With r2SCAN+rVV10 with PBEsol's Born charges and ε∞, we obtain for a superlattice of alternating (110) layers of perovskite BaTiO3 and BaSnO3 (2 and 2 cation planes in turn, stress-free, space group Pma2, pseudocubic axes a ≤ b, single domain at 0 K and fixed strain) (remark: this method missed its lab check; the cell is polar, so this may be a frozen ferroelectric's response) a lowest principal static dielectric constant of 19.9, an intermediate principal static dielectric constant of 31.8 and an ε_static (largest eigenvalue) of 64.6.
With PBEsol, we obtain for perovskite SrTiO3 with 1 Ca for Sr and 1 Zr for Ti in 8 formula units (one quasi-random cell, stress-free, space group P1, pseudocubic axes a ≤ b ≤ c, single domain at 0 K and fixed strain) (remark: the same calculation in r2SCAN+rVV10 missed its lab check; the perovskite cell's tilts and polarity may come from its cation order; the cell is polar, so this may be a frozen ferroelectric's response; omits the quantum motion that keeps real SrTiO3 non-polar) a lowest principal static dielectric constant of 69.2, an intermediate principal static dielectric constant of 96.9 and an ε_static (largest eigenvalue) of 131.